First-principles data

Ti at the Σ9 symmetric tilt grain boundary with [1-10] tilt axis and (221) habit plane in fcc Rh, substituting for Rh 1.7 Å from the boundary plane, one solute atom per 0.87 nm² / r2SCAN meta-GGA (remark: this method missed its lab check) / E_seg relative to a substitutional site in bulk Rh (negative if bound) 0.16 eV